DFT results

With transition-state theory on RPBE//r2SCAN+rVV10, we obtain for the reaction SiH2Cl2(g) → SiHCl2* + H* (dissociative adsorption) at the two atoms of one dimer (bare Ge and bare Ge) on clean Si(001)-(2×1) with the top three layers replaced by Ge (2.36 nm² surface cell) (remark: r2SCAN+rVV10 missed its lab check on barriers) a log₁₀ of the rate of crossing the barrier from the gas, per free site, in s⁻¹, at p = 1 Torr and T = 400 °C of -5.8, a log₁₀ of the rate of crossing the barrier from the gas, per free site, in s⁻¹, at p = 1 Torr and T = 600 °C of -4.1, a log₁₀ of the rate of crossing the barrier from the gas, per free site, in s⁻¹, at p = 1 Torr and T = 800 °C of -3.0 and a log₁₀ of the rate of crossing the barrier from the gas, per free site, in s⁻¹, at p = 1 Torr and T = 1000 °C of -2.3.